monoclinic CuAuK2Se2 (C2/m, no. 12) (biaxially strained by -1.5% in the (010) plane) was studied in GGA-PBEsol, where its hole mass (harmonic mean over directions) equals 0.332 m_e, its energy relative to the unstrained cell equals 2.732 meV/atom and its mean in-plane stress, positive in tension equals -0.920 GPa.